With PBEsol, we obtain for Zn substituting for Cu in CsCuO2 (Cmcm) (25% Zn) a lattice constant a of 5.210 Å, a lattice constant b of 12.10 Å, a lattice constant c of 5.521 Å, a mean distance from the doped site to its 4 nearest neighbours of 1.904 Å and a change in volume per atom of 1.296 %. With r2SCAN, we obtain for RuRh (C2/m, #12) a lattice constant a of 9.766 Å, a lattice constant b of 2.702 Å, a lattice constant c of 4.697 Å, a density of 12.40 g/cm³, a mean distance to the nearest neighbour of 2.644 Å and a β of the conventional cell of 118.2 °.